When MoNZr (P4/nmm) is calculated with r2SCAN, the resistivity at 300 K of a square wire 8 nm wide in r2SCAN, with any correction for spin-orbit coupling is 36.4 μΩ cm, the Drude lifetime of the electrons at 300 K in r2SCAN, with any correction for spin-orbit coupling is 10.1 fs, the phonon-limited resistivity at 77 K by Ziman's formula in r2SCAN, with any correction for spin-orbit coupling is 1.71 μΩ cm, the plasma energy in r2SCAN, with any correction for spin-orbit coupling is 5.01 eV, the rise of the phonon-limited resistivity with temperature at 300 K in r2SCAN, with any correction for spin-orbit coupling is 0.423 % per K and the ratio of the highest to the lowest resistivity by direction in r2SCAN, with any correction for spin-orbit coupling is 1.15.
We ran r2SCAN on La4O4Se2S (Amm2) and found that its formation energy is -3.13 eV/atom.